Simulation summary

Calculations on a surface Ru atom (bonded to 6 Al and 4 Ru, and to N of the adsorbate; 0.2 Å above the adsorbate-free surface's top heavy atom) beside intact adsorbed tBuNH2 on clean RuAl(110) (coverage 1.00 per nm²) with r2SCAN ΔSCF on r2SCAN+rVV10 geometries (remark: its lab check passed, but had no case like this) yield a Ru 3d5/2 binding energy shift relative to the substrate peak of 0.20 eV, a Ru 3d5/2 XPS shift due to initial-state effects, measured from the substrate's own peak of 0.32 eV and a screening component of the substrate-referenced ruthenium 3d5/2 binding-energy shift of -0.12 eV.